Simulation summary

HSE06 on r²SCAN geometries gives BP (F-43m) with a substitutional sulfur concentration of 1.3×10²¹ cm⁻³ (3.12% of the phosphorus sublattice) (neutral dopants in a periodic supercell, undoped r2SCAN lattice parameters, without SOC) (remark: this method missed its lab check) a calculated change in the band gap on doping (between the host-like band edges) of -0.026 eV.